Q: What does r²SCAN shifted to the HSE06 gap give for monoclinic K2Dy(CO3)(PO4) (No. 11)?
A: The refractive index along the b axis at 589 nm is 1.51, the n(589 nm) at 15° from the a axis is 1.56 and the RI at 589 nm (15° from the c axis) is 1.58.

Task: estimate the r²SCAN+rVV10 shifted to the HSE06 gap result for rhombohedral CsLi2ErI6 (No. 148).
Answer: ordinary-ray index of refraction at a wavelength of 589 nm 1.91 and index of refraction along c at a wavelength of 589 nm 1.89